formula, symmetry, system, theory, calculated band gap [eV], experiment
cinnabar-type CdTe, -, -, HSE06, 0.79, CdTe (F-43m): band gap 1.49 eV (300 K)
cubic SnS, "Fm-3m, cubic", lattice parameters set to GeS values, TASK, 0.00, "unstrained SnS (α, herzenbergite): band gap 1.1 eV (bulk)"
rhombohedral Cu₃AsS₃, "R3c, rhombohedral", -, PBE, 0.91, Cu3AsS3 (I-43m): band gap 1.0 eV (approximate)
Mg8S7Se, P3m1, "+1% uniaxial strain along [0001], other dimensions held", HSE06@PBE, 3.64, -